Calculated properties

ordered AgIn<sub>0.5</sub>Ga<sub>0.5</sub> (P4/mmm)
functional: DFT-PBEsol
remark: without LO-TO splitting
maximum zone-center phonon frequency (no LO-TO splitting): 153 1/cm

MgHg2Te3 (I-4m2)
functional: DFT-PBEsol
remark: without LO-TO splitting
maximum zone-center phonon frequency (no LO-TO splitting): 254 1/cm

cubic perovskite CsCdF3 (Pm-3m), +2% biaxial strain in the (001) plane
functional: DFT-PBEsol
remark: without LO-TO splitting
maximum zone-center phonon frequency (no LO-TO splitting): 403 1/cm

CaF2-type nickel disilicide, at a pressure of 6 GPa
functional: DFT-r2SCAN
remark: without LO-TO splitting
maximum zone-center phonon frequency (no LO-TO splitting): 356 1/cm

Nb2WCN2 (P3m1, #156)
functional: PET-MAD-S 1.6 (machine-learned potential)
remark: without LO-TO splitting
maximum zone-center phonon frequency (no LO-TO splitting): 687 1/cm

ordered In<sub>0.25</sub>Sc<sub>0.25</sub>Al<sub>0.5</sub>N (R-3m)
functional: DFT-PBEsol
remark: without LO-TO splitting
maximum zone-center phonon frequency (no LO-TO splitting): 721 1/cm

KInTe<sub>2</sub> (I4/mcm)
functional: PET-OMAD-S (machine-learned potential)
remark: without LO-TO splitting
maximum zone-center phonon frequency (no LO-TO splitting): 183 1/cm

W<sub>2</sub>VN<sub>3</sub> (P-6m2)
functional: PET-OMat-S (machine-learned potential)
remark: without LO-TO splitting
maximum zone-center phonon frequency (no LO-TO splitting): 552 1/cm